Computed values

When hole transport in CsRb<sub>2</sub>PdF<sub>5</sub> (P4/mbm) is calculated with HSE06 with spin–orbit coupling (remark: The holes are so heavy that they may hop rather than move in bands, which the calculation assumes), the Seebeck coefficient at 900 K and a carrier concentration of 1e+18 cm⁻³ is 858 μV K⁻¹, the Seebeck coefficient at 900 K and a carrier concentration of 1e+19 cm⁻³ is 661 μV K⁻¹, the Seebeck coefficient at 900 K and a carrier concentration of 1e+20 cm⁻³ is 462 μV K⁻¹ and the Seebeck coefficient at 900 K and a carrier concentration of 1e+21 cm⁻³ is 262 μV K⁻¹. We ran HSE on VOF<sub>3</sub> (P2<sub>1</sub>/c) and found that its electronic dielectric constant is 2.50, its real part of the refractive index is 1.58, its birefringence is 0.037, its normal-incidence reflectivity from ε<sub>∞</sub> is 0.051 and its electronic polarizability is 5.05 Å³ per formula unit. When LiNi<sub>2</sub>P<sub>2</sub> (I4/mmm) is calculated with r²SCAN (remark: without LO-TO splitting), the ω<sub>max</sub>(Γ) is 486 cm^-1. When hole transport in ScGeSe<sub>3</sub> (Cmc2<sub>1</sub>) is calculated with r2SCAN with spin–orbit coupling (remark: The undoped crystal's own electrons and holes change the coefficient by 10 μV/K or more up to 10²¹ per cm³ at 300 K, up to 10²¹ at 600 K and up to 10²¹ at 900 K, and the second set's often at heavier doping and lower temperature too. Those values, of which some even have their sign reversed, hang on the overlap, and on giving electrons and holes the same relaxation time. r2SCAN can close a real gap. HSE06 gives these bands no gap), the Seebeck coefficient at 900 K and a carrier concentration of 1e+18 cm⁻³ is -1 μV K⁻¹, the Seebeck coefficient at 900 K and a carrier concentration of 1e+19 cm⁻³ is -1 μV K⁻¹, the Seebeck coefficient at 900 K and a carrier concentration of 1e+20 cm⁻³ is -1 μV K⁻¹ and the Seebeck coefficient at 900 K and a carrier concentration of 1e+21 cm⁻³ is -4 μV K⁻¹. When electrons in Ba3NF3 (P21/m) is calculated with r2SCAN with spin–orbit coupling, the Seebeck coefficient at 600 K and a carrier concentration of 1e+18 cm⁻³ is -586 μV K⁻¹, the Seebeck coefficient at 600 K and a carrier concentration of 1e+19 cm⁻³ is -388 μV K⁻¹, the Seebeck coefficient at 600 K and a carrier concentration of 1e+20 cm⁻³ is -195 μV K⁻¹ and the Seebeck coefficient at 600 K and a carrier concentration of 1e+21 cm⁻³ is -61 μV K⁻¹. We ran r²SCAN on Ba<sub>2</sub>ScGaS<sub>5</sub> (Cmc2<sub>1</sub>) and found that its powder SHG coefficient is 5.69 pm/V, its largest second-harmonic generation d coefficient for all-parallel polarisations is 8.54 pm/V and its Miller's rule coefficient Δ is 0.068 pm/V. We ran r²SCAN on filled skutterudite LaPt<sub>4</sub>Ge<sub>12</sub> and found that its λ<sub>e</sub>-ph is 1.24, its relative contribution of the three lowest phonon branches to λ is 20 %, its superconducting critical temperature T<sub>c</sub> is 12 K, its anisotropic superconducting transition temperature is 12 K, its McMillan T<sub>c</sub> is 11 K and its Allen–Dynes T<sub>c</sub> is 12 K. When it is measured, the superconducting temperature is 8.27 K (filled skutterudite). We ran r2SCAN+U and HSE06 on CsCrP2O7 (P21/c) and found that its highest LO frequency of the IR-active modes is 1274 cm^-1.